1. ring opening of adsorbed cyclo[C(CH3)(O)CHCHCHCH] to CH3C(O)CHCHCHCH* on Ir(111): rev-vdW-DF2 (remark: this method missed its lab check) transition-state energy relative to the adsorbed reactant 0.75 eV